Calculations on H2O adsorbed on a full inhibitor layer of ethanethiol (bound by EtSH + OH* → C2H5S* + H2O; 3.3 per nm²) on non-crystalline HfO2 with 6.7 surface OH groups per square nanometer (surface cell area 1.19 nm², p = 10 Pa) with transition-state theory on rev-vdW-DF2//r²SCAN+rVV10 (remark: r2SCAN+rVV10 missed its lab check on layers' densities and losses; one patch of a glass that a learned potential made; the reference surface relaxed to a lower form) yield a log10 of the equilibrium site occupancy (fraction of sites) by the intact molecule at 250 °C, neglecting reactions of -6.9.
With transition-state theory on rev-vdW-DF2//r²SCAN+rVV10, we obtain for tricarbonyl(cycloheptatriene)molybdenum adsorbed on a full inhibitor layer of aniline (bound by aniline → C6H6N* + ½ H2; 4.5 per nm²) on clean TiN(100) (surface cell area 1.78 nm², p = 10 Pa) (remark: not checked against measurements; with estimated vibrations) a log10 of the equilibrium site occupancy (fraction of sites) by the intact molecule at 250 °C, neglecting reactions of -10.6.
With transition-state theory on optB88-vdW//r²SCAN+rVV10, we obtain for (1-ethyl-1,4-cyclohexadiene)(ethylbenzene)ruthenium adsorbed on a full inhibitor layer of butanethiol (bound by BuSH → C4H9S* + ½ H2; 6.1 per nm²) on bare Cu(111) surface (1.48 nm² surface unit cell) (remark: not checked against measurements; with estimated vibrations) a log10[k_des,mol (s⁻¹)] at 150 °C of 10.2, a log10[k_des,mol (s⁻¹)] at 250 °C of 12.0 and a log10[k_des,mol (s⁻¹)] at 350 °C of 13.1.
Calculations on the reaction [C4H9S]* + TiI4 → I* + [C4H9S]TiI3 at a full inhibitor layer of butanethiol (bound by BuSH → C4H9S* + ½ H2; 5.7 per nm²), less one molecule per cell, on bare Ru(0001) surface (surface cell area 1.57 nm², p = 10 Pa) with transition-state theory on r²SCAN+rVV10 (remark: not checked against measurements; from a constrained structure, not a true saddle; the products lie above the transition state; the top may be a constrained point on the way into the layer; with estimated vibrations) yield a log10 of the fraction of impinging molecules that react at 400 °C of -3.1.
Calculations on MoCl5 adsorbed on a full inhibitor layer of pinacolborane (bound by HBpin → BC6H12O2* + ½ H2; 2.7 per nm²), less one molecule per cell, on bare W(110) surface (1.48 nm² surface unit cell) with r²SCAN+rVV10 yield a shortest chlorine–tungsten distance, from the molecule to the surface of 2.43 Å, a shortest molybdenum–tungsten distance, from the molecule to the surface of 2.53 Å, a vertical distance of the precursor's Mo above the undisturbed layer's highest heavy atom of -3.2 Å and a total Bader charge of the adsorbed molecule of -2.05 e.
With transition-state theory on optB88-vdW//r²SCAN+rVV10, we obtain for WOCl4 adsorbed on a full inhibitor layer of (dimethylamino)trimethylsilane (bound by SiMe3(NMe2) + H* → SiC3H9* + C2H7N; 2.7 per nm²), less one molecule per cell, on non-crystalline Al2O3 with 7.2 surface OH groups per square nanometer (1.11 nm² surface unit cell) (remark: not checked against measurements; one patch of a glass that a learned potential made; the adsorbed precursor has a lower state, perhaps behind a barrier; the slab has a lower form; with estimated vibrations) a molecular desorption activation energy from the local Arrhenius slope at 400 °C of 1.44 eV, a log10[k_des,mol (s⁻¹)] at 250 °C of 3.8, a log10[k_des,mol (s⁻¹)] at 400 °C of 6.9 and a log10[k_des,mol (s⁻¹)] at 550 °C of 8.9.
With optB88-vdW//r²SCAN+rVV10, we obtain for the reaction Hf(NMe2)4 → HfC6H18N3* + C2H6N* (Hf(NMe2)4 = tetrakis(dimethylamido)hafnium) at a full inhibitor layer of aniline (bound by aniline → C6H6N* + ½ H2; 3.9 per nm²), less one molecule per cell, on Mo(110), with half a layer of O in threefold hollows (2×1) (1.82 nm² cell) (remark: not checked against measurements; from a constrained structure, not a true saddle; the inhibitors move aside, over an unknown barrier; the top may be a constrained point on the way into the layer) a ΔETS (vs. separated reactants) of 0.85 eV.
Calculations on the reaction [C6H5N]H* + Ru(EtCp)2 → [C6H5N]Ru(EtCp)* + EtCpH (Ru(EtCp)2 = bis(ethylcyclopentadienyl)ruthenium) at a full inhibitor layer of aniline (bound by aniline → C6H6N* + H*; 1.4 per nm²) on dried amorphous SiO2 surface exposing strained Si sites (free OH density 1.4 nm⁻²) (1.45 nm² surface unit cell) with r²SCAN+rVV10 (remark: not checked against measurements; one patch of a glass that a learned potential made; the slab has a lower form) yield a ΔETS (vs. separated reactants) of 1.90 eV, a transition-state energy relative to the adsorbed state of 2.87 eV, a reaction energy from the separated reactants to the adsorbed products of 0.90 eV and a reaction energy including product desorption, relative to the separated reactants of 1.90 eV.